TiTc<sub>2</sub>Si in Fm-3m by r²SCAN -> V/N 14 Å³/atom
AlS in P2/m by r²SCAN -> V/N 24 Å³/atom
Cd2ZnBe7Te10 in P-4m2 by r2SCAN+rVV10 -> V/N 25 Å³/atom
LaGe<sub>5</sub> in Immm by r²SCAN -> V/N 21 Å³/atom